Simulation summary

We ran mBEEF on monoclinic InGa3Al2N4P2 (space group #5) (remark: doubtful: it includes the strain energy of another functional's geometry) and found that its formation energy referenced to the Imm2 phases of Ga2AlN2P and In2AlN2P is 9.366 meV per atom.